Computed values

GeMoO4(10-1) surface in P2/c, no. 13 by r2SCAN meta-GGA -> surface energy 0.67 J/m2
La7B in R-3m, no. 166 by r2SCAN meta-GGA -> largest atomic moment 0.28 μB, magnetisation 0.00 T, size of the spin polarisation at Fermi level 0.00 %
HfTi7 in Im-3m by r2SCAN meta-GGA -> formation energy 0.10 eV/atom
Hf4PtSi5 in C2/m, no. 12 by r2SCAN meta-GGA -> volume 16.2 Å³/atom